| Crystal | Method | Remark | Result |
|---|---|---|---|
| Y3Si5 on a GaN(000-1) substrate | r²SCAN with HSE06 band edges | this method failed its lab check | electron barrier -0.69 eV; hole barrier 3.85 eV |
| Ia-3 Mg3P2(100) on R-3m KNdS2(10-14) | r²SCAN+rVV10 with HSE06 band edges | 4f levels left out | valence offset (film less substrate) 0.77 eV; conduction offset (film less substrate) -0.07 eV |